Calculated properties

w-AlN, partner: Ag(111) | r²SCAN+rVV10 | work of adhesion to Ag(111) by r2SCAN+rVV10 1.27 J/m²